Relaxed structures from a DFT study of W at the Σ7 (321)[-111] symmetric tilt grain boundary in fcc Cu

They can include metastable forms and reference structures, such as a clean host or a free molecule. Learned potentials proposed many of the starting structures, and made any amorphous part.

A slab (Cu199W), relaxed in r2SCAN with the first 32 atoms held:
200
Lattice="8.2576 -3.8621 0 8.2576 7.7243 0 0 0 36.37" pbc="T T F"
Cu 4.974 -0.899 16.291
Cu 11.168 -0.899 16.291
Cu 9.103 2.963 16.291
Cu 15.297 2.963 16.291
Cu 6.921 -2.365 17.173
Cu 4.856 1.497 17.173
Cu 11.05 1.497 17.173
Cu 8.985 5.359 17.173
Cu 0.884 0.216 17.443
Cu 7.078 0.216 17.443
Cu 5.014 4.078 17.443
Cu 11.207 4.078 17.443
Cu 2.869 -1.207 17.562
Cu 9.063 -1.207 17.562
Cu 6.998 2.655 17.562
Cu 13.192 2.655 17.562
Cu 5.237 -0.889 18.631
Cu 11.431 -0.889 18.631
Cu 9.366 2.973 18.631
Cu 15.559 2.973 18.631
Cu 3.312 0.571 19.028
Cu 9.506 0.571 19.028
Cu 7.441 4.433 19.028
Cu 13.635 4.433 19.028
Cu 9.502 -2.153 19.629
Cu 7.438 1.709 19.629
Cu 13.631 1.709 19.629
Cu 11.566 5.571 19.629
Cu 7.442 -0.772 19.793
Cu 5.377 3.09 19.793
Cu 11.571 3.09 19.793
Cu 9.506 6.952 19.793
Cu 9.112 -2.841 6.508
Cu 7.048 1.021 6.507
Cu 13.24 1.021 6.507
Cu 11.176 4.883 6.509
Cu 2.886 -0.374 6.901
Cu 9.079 -0.374 6.901
Cu 7.014 3.488 6.9
Cu 13.208 3.488 6.901
Cu 4.951 -1.745 7.31
Cu 2.886 2.117 7.31
Cu 9.079 2.117 7.31
Cu 7.015 5.979 7.31
Cu 7.003 -3.139 7.754
Cu 4.939 0.724 7.754
Cu 11.132 0.724 7.754
Cu 9.068 4.586 7.754
Cu 6.99 -0.689 8.222
Cu 4.926 3.173 8.222
Cu 11.119 3.172 8.222
Cu 9.055 7.034 8.221
Cu 9.061 -2.032 8.763
Cu 6.996 1.831 8.762
Cu 13.189 1.83 8.762
Cu 11.125 5.693 8.763
Cu 2.886 0.46 9.226
Cu 9.079 0.46 9.226
Cu 7.015 4.322 9.226
Cu 13.208 4.322 9.225
Cu 4.955 -0.919 9.695
Cu 11.149 -0.919 9.695
Cu 9.085 2.943 9.695
Cu 15.278 2.943 9.695
Cu 7.017 -2.302 10.171
Cu 4.952 1.56 10.171
Cu 11.146 1.559 10.172
Cu 9.081 5.422 10.173
Cu 0.828 0.166 10.643
Cu 7.021 0.166 10.642
Cu 4.957 4.029 10.643
Cu 11.15 4.028 10.643
Cu 2.896 -1.209 11.13
Cu 9.089 -1.209 11.13
Cu 7.024 2.654 11.13
Cu 13.218 2.654 11.13
Cu 2.895 1.278 11.597
Cu 9.089 1.278 11.597
Cu 7.025 5.14 11.597
Cu 13.218 5.14 11.597
Cu 4.959 -0.093 12.08
Cu 11.152 -0.094 12.08
Cu 9.088 3.768 12.081
Cu 15.281 3.769 12.08
Cu 7.031 -1.478 12.573
Cu 4.967 2.385 12.573
Cu 11.16 2.384 12.573
Cu 9.095 6.246 12.574
Cu 9.09 -2.877 13.034
Cu 7.026 0.985 13.033
Cu 13.219 0.986 13.034
Cu 11.154 4.848 13.033
Cu 2.896 -0.372 13.523
Cu 9.089 -0.372 13.523
Cu 7.025 3.49 13.523
Cu 13.218 3.491 13.523
Cu 4.97 -1.743 13.962
Cu 2.906 2.118 13.963
Cu 9.1 2.119 13.963
Cu 7.034 5.982 13.962
Cu 7.026 -3.117 14.481
Cu 4.962 0.745 14.481
Cu 11.155 0.744 14.481
Cu 9.091 4.607 14.482
Cu 7.052 -0.683 15.021
Cu 4.987 3.179 15.02
Cu 11.181 3.179 15.02
Cu 9.117 7.041 15.022
Cu 9.082 -2.075 15.37
Cu 7.017 1.786 15.37
Cu 13.21 1.787 15.37
Cu 11.147 5.648 15.37
Cu 2.907 0.519 15.899
Cu 9.1 0.519 15.898
Cu 7.035 4.38 15.896
Cu 13.23 4.381 15.898
Cu 7.446 -3.176 20.48
Cu 5.38 0.69 20.477
Cu 11.573 0.687 20.48
Cu 9.509 4.549 20.475
Cu 5.399 -1.77 20.978
Cu 3.333 2.092 20.982
Cu 9.527 2.089 20.98
Cu 7.461 5.948 20.982
Cu 3.293 -0.412 21.381
Cu 9.49 -0.409 21.387
Cu 7.427 3.451 21.39
Cu 13.62 3.451 21.388
Cu 1.249 0.93 21.919
Cu 7.442 0.928 21.917
Cu 5.377 4.789 21.921
Cu 11.571 4.788 21.914
Cu 7.452 -1.52 22.349
Cu 11.582 2.341 22.348
Cu 9.514 6.204 22.346
Cu 5.387 2.345 22.352
Cu 5.363 -0.137 22.861
Cu 11.561 -0.138 22.873
Cu 9.496 3.722 22.864
Cu 15.691 3.722 22.869
Cu 3.316 1.236 23.333
Cu 9.504 1.235 23.335
Cu 7.438 5.094 23.344
Cu 13.635 5.099 23.33
Cu 3.305 -1.245 23.787
Cu 9.499 -1.249 23.796
Cu 7.432 2.615 23.798
Cu 13.632 2.614 23.794
Cu 1.249 0.127 24.286
Cu 7.429 0.125 24.285
Cu 5.375 3.987 24.302
Cu 11.568 3.993 24.283
Cu 7.439 -2.346 24.761
Cu 5.37 1.513 24.762
Cu 11.564 1.521 24.778
Cu 9.501 5.378 24.759
Cu 5.37 -0.975 25.239
Cu 9.495 2.895 25.237
Cu 7.444 6.752 25.249
Cu 3.307 2.896 25.262
Cu 3.3 0.408 25.717
Cu 9.482 0.394 25.724
Cu 7.439 4.26 25.741
Cu 13.631 4.262 25.715
Cu 9.489 -2.081 26.196
Cu 7.41 1.783 26.193
Cu 13.637 1.792 26.204
Cu 11.558 5.67 26.177
Cu 7.417 -0.696 26.68
Cu 5.374 3.167 26.706
Cu 11.554 3.214 26.686
Cu 9.495 7.038 26.681
Cu 7.429 -3.176 27.143
Cu 5.348 0.679 27.145
Cu 9.492 4.577 27.142
W 11.539 0.719 27.292
Cu 5.336 -1.817 27.607
Cu 3.263 2.022 27.65
Cu 9.412 2.111 27.592
Cu 7.415 5.919 27.636
Cu 3.267 -0.478 28.133
Cu 13.599 3.41 28.135
Cu 9.428 -0.497 28.164
Cu 7.38 3.417 28.18
Cu 1.208 0.94 28.636
Cu 7.401 0.944 28.622
Cu 11.536 4.83 28.62
Cu 5.387 4.837 28.719
Cu 7.389 -1.547 29.067
Cu 5.358 2.316 29.088
Cu 9.504 6.223 29.082
Cu 11.603 2.415 29.192
Cu 5.358 -0.17 29.473
Cu 9.492 3.744 29.472
Cu 15.669 3.708 29.484
Cu 11.582 -0.19 29.614
Cu 9.56 1.262 29.807
Cu 3.33 1.169 29.893
Cu 7.511 5.122 29.922
Cu 13.621 5.082 29.886

A slab (Cu199W), relaxed in r2SCAN with the first 32 atoms held:
200
Lattice="8.2576 -3.8621 0 8.2576 7.7243 0 0 0 36.37" pbc="T T F"
Cu 4.974 -0.899 16.291
Cu 11.168 -0.899 16.291
Cu 9.103 2.963 16.291
Cu 15.297 2.963 16.291
Cu 6.921 -2.365 17.173
Cu 4.856 1.497 17.173
Cu 11.05 1.497 17.173
Cu 8.985 5.359 17.173
Cu 0.884 0.216 17.443
Cu 7.078 0.216 17.443
Cu 5.014 4.078 17.443
Cu 11.207 4.078 17.443
Cu 2.869 -1.207 17.562
Cu 9.063 -1.207 17.562
Cu 6.998 2.655 17.562
Cu 13.192 2.655 17.562
Cu 5.237 -0.889 18.631
Cu 11.431 -0.889 18.631
Cu 9.366 2.973 18.631
Cu 15.559 2.973 18.631
Cu 3.312 0.571 19.028
Cu 9.506 0.571 19.028
Cu 7.441 4.433 19.028
Cu 13.635 4.433 19.028
Cu 9.502 -2.153 19.629
Cu 7.438 1.709 19.629
Cu 13.631 1.709 19.629
Cu 11.566 5.571 19.629
Cu 7.442 -0.772 19.793
Cu 5.377 3.09 19.793
Cu 11.571 3.09 19.793
Cu 9.506 6.952 19.793
Cu 9.113 -2.842 6.508
Cu 7.048 1.02 6.508
Cu 13.241 1.02 6.508
Cu 11.177 4.882 6.509
Cu 2.886 -0.375 6.901
Cu 9.08 -0.375 6.9
Cu 7.015 3.487 6.901
Cu 13.208 3.487 6.901
Cu 4.951 -1.746 7.31
Cu 2.887 2.116 7.31
Cu 9.08 2.116 7.31
Cu 7.015 5.978 7.31
Cu 7.004 -3.139 7.754
Cu 4.939 0.723 7.755
Cu 11.132 0.723 7.755
Cu 9.068 4.584 7.754
Cu 6.991 -0.691 8.222
Cu 4.926 3.171 8.223
Cu 11.119 3.171 8.222
Cu 9.055 7.034 8.222
Cu 9.061 -2.032 8.762
Cu 6.997 1.83 8.762
Cu 13.19 1.83 8.763
Cu 11.126 5.692 8.763
Cu 2.886 0.459 9.226
Cu 9.079 0.459 9.225
Cu 7.015 4.321 9.225
Cu 13.208 4.321 9.226
Cu 4.956 -0.92 9.695
Cu 11.149 -0.92 9.695
Cu 9.085 2.942 9.695
Cu 15.278 2.942 9.695
Cu 7.017 -2.304 10.172
Cu 4.953 1.558 10.172
Cu 11.146 1.559 10.173
Cu 9.081 5.421 10.172
Cu 0.828 0.165 10.642
Cu 7.021 0.165 10.642
Cu 4.957 4.028 10.643
Cu 11.15 4.027 10.643
Cu 2.896 -1.209 11.13
Cu 9.089 -1.21 11.13
Cu 7.025 2.652 11.129
Cu 13.218 2.652 11.13
Cu 2.896 1.277 11.598
Cu 9.089 1.277 11.597
Cu 7.025 5.14 11.597
Cu 13.218 5.139 11.598
Cu 4.959 -0.095 12.08
Cu 11.152 -0.095 12.08
Cu 9.088 3.768 12.08
Cu 15.281 3.767 12.081
Cu 7.031 -1.479 12.573
Cu 4.967 2.383 12.573
Cu 11.16 2.383 12.574
Cu 9.096 6.246 12.573
Cu 9.09 -2.877 13.034
Cu 7.026 0.985 13.033
Cu 13.219 0.985 13.034
Cu 11.155 4.847 13.034
Cu 2.895 -0.373 13.523
Cu 9.089 -0.373 13.523
Cu 7.025 3.489 13.522
Cu 13.218 3.489 13.523
Cu 4.97 -1.744 13.963
Cu 2.906 2.118 13.963
Cu 9.098 2.118 13.963
Cu 7.035 5.98 13.963
Cu 7.026 -3.118 14.481
Cu 4.962 0.744 14.48
Cu 11.154 0.744 14.481
Cu 9.09 4.606 14.479
Cu 7.052 -0.683 15.02
Cu 4.988 3.178 15.021
Cu 11.18 3.178 15.02
Cu 9.116 7.041 15.02
Cu 9.081 -2.076 15.371
Cu 7.016 1.785 15.37
Cu 13.209 1.786 15.37
Cu 11.145 5.647 15.371
Cu 2.908 0.518 15.897
Cu 9.1 0.519 15.898
Cu 7.036 4.38 15.898
Cu 13.229 4.38 15.897
Cu 7.443 -3.174 20.474
Cu 5.381 0.689 20.479
Cu 11.573 0.686 20.476
Cu 9.508 4.548 20.473
Cu 5.397 -1.772 20.98
Cu 3.332 2.09 20.98
Cu 9.524 2.091 20.975
Cu 7.459 5.952 20.976
Cu 3.3 -0.41 21.388
Cu 9.491 -0.41 21.389
Cu 7.426 3.45 21.391
Cu 13.62 3.451 21.39
Cu 1.249 0.925 21.915
Cu 7.442 0.929 21.919
Cu 5.377 4.786 21.917
Cu 11.57 4.789 21.916
Cu 7.452 -1.519 22.343
Cu 11.578 2.341 22.343
Cu 9.513 6.197 22.336
Cu 5.386 2.341 22.353
Cu 5.37 -0.138 22.871
Cu 11.562 -0.138 22.868
Cu 9.495 3.722 22.865
Cu 15.691 3.725 22.863
Cu 3.313 1.236 23.338
Cu 9.506 1.235 23.334
Cu 7.439 5.098 23.334
Cu 13.631 5.097 23.336
Cu 3.299 -1.251 23.788
Cu 9.497 -1.249 23.791
Cu 7.434 2.612 23.802
Cu 13.628 2.616 23.789
Cu 1.247 0.117 24.277
Cu 7.436 0.128 24.292
Cu 5.375 3.99 24.294
Cu 11.562 3.987 24.286
Cu 7.431 -2.347 24.755
Cu 5.372 1.516 24.773
Cu 11.567 1.52 24.757
Cu 9.496 5.376 24.759
Cu 5.36 -0.975 25.245
Cu 3.308 2.892 25.243
Cu 9.495 2.89 25.245
Cu 7.435 6.758 25.24
Cu 3.307 0.391 25.721
Cu 9.496 0.405 25.739
Cu 7.431 4.263 25.729
Cu 13.618 4.267 25.723
Cu 9.496 -2.085 26.18
Cu 7.424 1.786 26.212
Cu 13.627 1.803 26.181
Cu 11.548 5.651 26.191
Cu 7.424 -0.699 26.682
Cu 5.372 3.179 26.682
Cu 11.55 3.178 26.68
Cu 9.489 7.035 26.676
Cu 7.406 -3.166 27.141
Cu 11.574 0.709 27.145
Cu 9.479 4.568 27.137
Cu 5.377 0.684 27.152
Cu 5.318 -1.796 27.622
Cu 3.316 2.045 27.596
Cu 9.457 2.087 27.637
Cu 7.397 5.932 27.611
Cu 13.576 3.419 28.144
Cu 3.25 -0.45 28.158
W 9.495 -0.454 28.229
Cu 7.386 3.406 28.156
Cu 1.166 0.908 28.625
Cu 5.351 4.833 28.603
Cu 11.518 4.83 28.612
Cu 7.39 0.957 28.688
Cu 7.374 -1.526 29.11
Cu 5.338 2.365 29.071
Cu 11.543 2.375 29.077
Cu 9.46 6.187 29.072
Cu 5.309 -0.129 29.489
Cu 9.466 3.74 29.473
Cu 15.633 3.713 29.485
Cu 11.59 -0.075 29.572
Cu 3.243 1.329 29.852
Cu 7.423 5.112 29.876
Cu 13.592 5.107 29.893
Cu 9.518 1.286 29.998

A slab (Cu199W, net moment 0.9 μB), relaxed in r2SCAN with the first 32 atoms held:
200
Lattice="8.2576 -3.8621 0 8.2576 7.7243 0 0 0 36.37" pbc="T T F"
Cu 4.974 -0.899 16.291
Cu 11.168 -0.899 16.291
Cu 9.103 2.963 16.291
Cu 15.297 2.963 16.291
Cu 6.921 -2.365 17.173
Cu 4.856 1.497 17.173
Cu 11.05 1.497 17.173
Cu 8.985 5.359 17.173
Cu 0.884 0.216 17.443
Cu 7.078 0.216 17.443
Cu 5.014 4.078 17.443
Cu 11.207 4.078 17.443
Cu 2.869 -1.207 17.562
Cu 9.063 -1.207 17.562
Cu 6.998 2.655 17.562
Cu 13.192 2.655 17.562
Cu 5.237 -0.889 18.631
Cu 11.431 -0.889 18.631
Cu 9.366 2.973 18.631
Cu 15.559 2.973 18.631
Cu 3.312 0.571 19.028
Cu 9.506 0.571 19.028
Cu 7.441 4.433 19.028
Cu 13.635 4.433 19.028
Cu 9.502 -2.153 19.629
Cu 7.438 1.709 19.629
Cu 13.631 1.709 19.629
Cu 11.566 5.571 19.629
Cu 7.442 -0.772 19.793
Cu 5.377 3.09 19.793
Cu 11.571 3.09 19.793
Cu 9.506 6.952 19.793
Cu 9.113 -2.842 6.507
Cu 7.047 1.021 6.508
Cu 13.241 1.021 6.508
Cu 11.177 4.883 6.508
Cu 2.886 -0.374 6.899
Cu 9.079 -0.375 6.9
Cu 7.015 3.488 6.901
Cu 13.208 3.488 6.9
Cu 4.951 -1.745 7.309
Cu 2.886 2.116 7.31
Cu 9.08 2.116 7.31
Cu 7.015 5.979 7.31
Cu 7.004 -3.139 7.753
Cu 4.939 0.723 7.755
Cu 11.132 0.723 7.755
Cu 9.068 4.585 7.754
Cu 6.99 -0.69 8.222
Cu 4.926 3.171 8.222
Cu 11.119 3.172 8.221
Cu 9.055 7.034 8.221
Cu 9.061 -2.032 8.762
Cu 6.996 1.83 8.763
Cu 13.19 1.83 8.762
Cu 11.125 5.693 8.762
Cu 2.886 0.459 9.225
Cu 9.079 0.459 9.225
Cu 7.015 4.322 9.226
Cu 13.208 4.322 9.224
Cu 4.956 -0.92 9.695
Cu 11.149 -0.92 9.695
Cu 9.085 2.943 9.695
Cu 15.278 2.943 9.695
Cu 7.017 -2.303 10.171
Cu 4.952 1.559 10.172
Cu 11.145 1.559 10.172
Cu 9.081 5.421 10.172
Cu 0.828 0.165 10.642
Cu 7.021 0.165 10.643
Cu 4.957 4.027 10.642
Cu 11.15 4.028 10.642
Cu 2.896 -1.209 11.13
Cu 9.089 -1.209 11.13
Cu 7.024 2.653 11.13
Cu 13.218 2.653 11.129
Cu 2.896 1.277 11.598
Cu 9.089 1.278 11.597
Cu 7.025 5.139 11.598
Cu 13.218 5.14 11.597
Cu 4.959 -0.094 12.081
Cu 11.152 -0.094 12.08
Cu 9.088 3.768 12.08
Cu 15.281 3.768 12.079
Cu 7.031 -1.479 12.572
Cu 4.967 2.384 12.573
Cu 11.16 2.384 12.573
Cu 9.096 6.246 12.573
Cu 9.09 -2.877 13.033
Cu 7.026 0.985 13.034
Cu 13.219 0.986 13.033
Cu 11.155 4.847 13.033
Cu 2.896 -0.373 13.524
Cu 9.089 -0.372 13.524
Cu 7.025 3.489 13.524
Cu 13.218 3.489 13.522
Cu 4.97 -1.744 13.963
Cu 2.905 2.119 13.963
Cu 9.099 2.119 13.963
Cu 7.035 5.981 13.963
Cu 7.026 -3.119 14.479
Cu 4.961 0.744 14.481
Cu 11.155 0.744 14.481
Cu 9.091 4.606 14.481
Cu 7.051 -0.684 15.02
Cu 4.987 3.179 15.02
Cu 11.181 3.179 15.02
Cu 9.116 7.041 15.02
Cu 9.08 -2.077 15.371
Cu 7.016 1.785 15.371
Cu 13.21 1.786 15.37
Cu 11.146 5.647 15.37
Cu 2.907 0.519 15.898
Cu 9.1 0.519 15.899
Cu 7.036 4.381 15.898
Cu 13.23 4.38 15.897
Cu 7.444 -3.174 20.477
Cu 5.38 0.687 20.477
Cu 11.573 0.686 20.479
Cu 9.508 4.549 20.476
Cu 5.398 -1.773 20.979
Cu 3.332 2.088 20.982
Cu 9.528 2.089 20.982
Cu 7.462 5.951 20.98
Cu 3.299 -0.411 21.391
Cu 9.493 -0.411 21.39
Cu 7.427 3.448 21.388
Cu 13.621 3.449 21.387
Cu 1.249 0.927 21.918
Cu 7.443 0.928 21.911
Cu 5.377 4.786 21.917
Cu 11.572 4.786 21.913
Cu 7.453 -1.519 22.346
Cu 5.387 2.34 22.35
Cu 9.517 6.202 22.347
Cu 11.583 2.339 22.35
Cu 5.369 -0.139 22.866
Cu 11.564 -0.143 22.871
Cu 9.5 3.722 22.866
Cu 15.693 3.72 22.865
Cu 3.314 1.235 23.342
Cu 9.509 1.234 23.336
Cu 7.439 5.089 23.326
Cu 13.634 5.094 23.33
Cu 3.305 -1.25 23.793
Cu 9.503 -1.25 23.798
Cu 7.437 2.61 23.795
Cu 13.63 2.61 23.792
Cu 1.248 0.124 24.293
Cu 7.443 0.13 24.281
Cu 5.376 3.984 24.294
Cu 11.566 3.985 24.289
Cu 7.44 -2.351 24.749
Cu 5.376 1.51 24.769
Cu 11.57 1.512 24.766
Cu 9.495 5.374 24.757
Cu 5.365 -0.975 25.233
Cu 9.503 2.888 25.246
Cu 7.44 6.742 25.234
Cu 3.31 2.885 25.256
Cu 3.307 0.395 25.733
Cu 9.505 0.398 25.725
Cu 7.437 4.258 25.723
Cu 13.62 4.256 25.713
Cu 9.498 -2.079 26.203
Cu 7.433 1.789 26.201
Cu 13.637 1.792 26.193
Cu 11.546 5.649 26.183
Cu 7.427 -0.682 26.66
Cu 5.375 3.166 26.686
Cu 11.57 3.172 26.683
Cu 9.495 7.025 26.683
Cu 7.425 -3.187 27.125
Cu 11.582 0.7 27.138
Cu 9.493 4.553 27.142
Cu 5.368 0.684 27.159
Cu 5.334 -1.824 27.601
Cu 3.294 2.051 27.62
Cu 9.481 2.063 27.61
Cu 7.409 5.925 27.62
Cu 9.512 -0.443 28.14
Cu 7.406 3.428 28.137
Cu 3.283 -0.469 28.151
Cu 13.598 3.401 28.165
Cu 5.355 4.815 28.622
Cu 11.538 4.816 28.606
Cu 1.246 0.927 28.652
Cu 7.422 0.995 28.651
W 7.411 -1.528 29.052
Cu 5.37 2.346 29.085
Cu 11.553 2.343 29.07
Cu 9.487 6.196 29.08
Cu 5.332 -0.129 29.517
Cu 11.575 -0.141 29.474
Cu 9.495 3.709 29.473
Cu 15.686 3.684 29.526
Cu 9.519 1.223 29.873
Cu 3.31 1.264 29.888
Cu 7.458 5.079 29.892
Cu 13.62 5.082 29.951
